Computed values

1. O dangling bond (backed by one Si) with added F near the interface of SiO2 on Si(001), 4.0 Å deep in a-SiO2, measured from interface 1: DFT-r2SCAN (remark: one site in one model; shallow levels aren't counted; a lower structure may be missing; the passivant doesn't stay bonded at the defect; the defect moves or rebonds away from this site) thermodynamically stable charge state with the Fermi level at the Si valence band maximum -1 e, q at EF = E_CBM of Si -2 e